Simulation summary

| compound | system | method | remark | lower limit of lg(r_TiN(100)/r_Si3N4) at 150 °C | log10 of the TiN(100)/Si3N4 uptake rate ratio, upper limit, at 150 °C |
|---|---|---|---|---|---|
| clean TiN(100) vs. amorphous Si3N4 (4.3 NH2/nm², 4.3 NH/nm²) | initial uptake of (1-ethyl-1,4-cyclohexadiene)(ethylbenzene)ruthenium after the inhibitor bis(dimethylamino)dimethylsilane (100 Pa; a layer with a one-molecule gap in each cell wherever it stays), precursor pressure at the surface 10 Pa | transition-state theory on r²SCAN+rVV10 (no better than guessing on published processes) | this method missed its lab check on sticking probabilities; first steps on ideal surfaces, not a film's selectivity; one patch of a glass that a learned potential made; the limits are for a further step that takes 1 s or no time; the slab has a lower form; this approach missed its lab check on selectivity; uptake on Si3N4 is rough; uptake on TiN(100) is rough | 15.2 | 17.5 |